When an As–F defect pair (AsSi–FO) in quartz (silica) in P3₂21 (charge +1, spin 1/2, about C1 symmetry, nucleus: O with 2 Si at 1.64 Å, 2.59 Å from the atom with the most spin) is calculated with HSE06 (remark: this charge is never the stable one), the isotropic ¹⁷O hyperfine coupling a is -81.4 MHz, the axial ¹⁷O hyperfine coupling b (A∥ = a + 2b) is -17.8 MHz, the net spin on the atom (in its Voronoi cell) is 0.115 electrons, the net s spin on the atom (in its PAW sphere) is 0.010 electrons and the net p spin on the atom (in its PAW sphere) is 0.087 electrons.